We ran DFT-HSE06 on the SiSn(100) surface in Pmna, orthorhombic (hydrogen-terminated film, 6.3 Å thick) (remark: doubtful: it includes the strain energy of another functional's geometry) and found that its E_surf with the bulk solid and H₂ molecules as reference states is 0.155 J m⁻².
When the SnGe₃(100) surface in C2, monoclinic (hydrogen-terminated film, 16.7 Å thick) is calculated with PET-MAD-S 1.6 (machine-learned potential), the E_surf with the bulk solid and H₂ molecules as reference states is 0.467 J m⁻².
When the Si(100) surface in C2/m, monoclinic (hydrogen-terminated film, 12.0 Å thick) is calculated with PET-MAD-S 1.6 (machine-learned potential), the E_surf with the bulk solid and H₂ molecules as reference states is 0.110 J m⁻².
When the SnGe₅(010) surface in P2₁/m, monoclinic (hydrogen-terminated film, 8.2 Å thick) is calculated with MS0 (remark: doubtful: it includes the strain energy of another functional's geometry), the E_surf with the bulk solid and H₂ molecules as reference states is 0.180 J m⁻².